Calculated properties

Q: What does optB88-vdW//r2SCAN+rVV10 give for the reaction Hf(NMe2)4 → C8H23HfN4* + H* (by C-H scission, on the surface's metal atoms; Hf(NMe2)4 = tetrakis(dimethylamido)hafnium) at a full inhibitor layer of butanethiol (bound by BuSH → C4H9S* + ½ H2; 5.3 per nm²), less one molecule per cell, on (110) face of tungsten with a half monolayer of atomic oxygen adsorbed in threefold hollow positions (2×1 periodicity) (simulation cell cross-section 1.70 nm²) (remark: not checked against measurements; the reference layer relaxed to a lower form)?
A: The transition-state energy (relative to the separated reactants) is 1.13 eV, the activation barrier (from the adsorbed state) is 1.97 eV and the shift of the transition-state energy by the inhibitor (inhibited less uninhibited surface, each at its best site) is 3.30 eV.

Task: estimate the rev-vdW-DF2//r2SCAN+rVV10 result for the reaction F* + HfCl4 → Cl* + HfFCl3 at a full inhibitor layer of aniline (bound by aniline → aniline*; 0.9 per nm²) on amorphous Al$_2$O$_3$ surface with 7.2 F atoms per nm² (simulation cell cross-section 1.11 nm²) (remark: not checked against measurements; one patch of a glass that a learned potential made; the slab has a lower form).
Answer: transition-state energy (relative to the separated reactants) -0.87 eV, activation barrier (from the adsorbed state) 0.23 eV, shift of the transition-state energy by the inhibitor (inhibited less uninhibited surface, each at its best site) -0.36 eV and reaction energy (from the separated reactants to the separated products) 0.01 eV